Computed values

When CuGa3As2Se2 (P-4m2) is calculated with GGA-PBEsol (remark: without LO-TO splitting), the highest Γ-point phonon frequency is 270 cm-1. We ran HISS+SOC on KTaF6 (P42/mcm) (on the lattice of AgTaF6) and found that its calculated min. direct gap is 9.661 eV.